crystal, space group, case, method, minimum optical phonon frequency ω_min at the Γ point (imaginary modes negative) [1/cm]
hexagonal Cu-In compound CuIn, "P63/mmc, #194", +3% axial strain along [1-100] at fixed cross-section, MACE-MPA-0 (machine-learned potential), 84.78